Computed values

Formula, Space group, Theory, E_form [eV/atom]
Tl4Y3BiTe8, R-3m, r2SCAN+rVV10, -1.0
La2US5, "Pnma, #62", DFT (r2SCAN), -2.3
RbAg2Br4, "P42/mmc, #131", r2SCAN+rVV10, -0.7
Rb2SnTe2, "Cmc21, #36", r2SCAN+rVV10, -0.9
Bi5O7I, "C2/m, #12", r2SCAN+rVV10, -1.3
gadolinium (Gd), "Fm-3m, #225", DFT (r2SCAN), 0.1
HfFeZn11, "C2/m, #12", DFT (r2SCAN), -0.1
Ti8ON3, "C2/m, #12", DFT (r2SCAN), -1.6
ZrTi2Pd8, "C2/m, #12", DFT (r2SCAN), -0.7
C4N4S4Cl2, Pbca, r2SCAN+rVV10, 0.2
Rb2CdH4, "Pnma, #62", DFT (r2SCAN), -0.2
Mg4AgAl, "I422, #97", DFT (r2SCAN), -0.1
Ca4Au3Bi, "I4/mmm, #139", DFT (r2SCAN), -0.9
Sr2MgPt4Al3, "P-4m2, #115", DFT (r2SCAN), -1.0
Y3NiIn5, "P-62m, #189", DFT (r2SCAN), -0.6
BaLaCr2O8, "C2, #5", r2SCAN+U, -2.5
Sc3Zn7Ga4, C2/m, DFT (r2SCAN), -0.4
Rb2Li2PuSe4, "C2/m, #12", r2SCAN+rVV10, -1.6
Cs3Rb3Te2Se4, "P-62m, #189", r2SCAN+rVV10, -1.1
Mg2PtZn3, "R-3m, #166", DFT (r2SCAN), -0.5
Y5Ga2Sn2, Cmce, DFT (r2SCAN), -0.8
La3CuO, "Pnma, #62", DFT (r2SCAN), -1.3
C7H6AgNO2, "Pna21, #33", r2SCAN+rVV10, -0.2
K4P2S6·4H2O, "P21/c, #14", DFT (r2SCAN), -1.1
Na3U2NpN6, C2/m, DFT (r2SCAN), -1.2
SrPd2In, "P63/mmc, #194", DFT (r2SCAN), -0.7
Mg4Pd2CuAg, R-3m, DFT (r2SCAN), -0.4
K3UF7, I41/a, r2SCAN+U, -3.5
C14H10N2O4S, "P-1, #2", r2SCAN+rVV10, -0.1
ZnCrO3, "C2/c, #15", r2SCAN+U, -1.9
Ca2Si8PoO20, I422, DFT (r2SCAN), -2.9
NiPTe, "Pbcn, #60", r2SCAN+rVV10, -0.2